At the DFT-PBEsol level, hexagonal ScIr2Al3 (P6/mmm, hexagonal) (on the lattice of YIr2Al3) shows a DOS within ~0.2 eV of EF of 0.587 states/eV per atom, a ħω_p (directional average) of 4.898 eV, an ωp (basal plane) of 3.686 eV, a c-axis Drude plasma frequency of 6.692 eV, a ρ × λ (directional average) of 12.00 10⁻¹⁶ Ω m² and a basal-plane resistivity scaling figure of merit (ρ0λ) of 15.10 10⁻¹⁶ Ω m².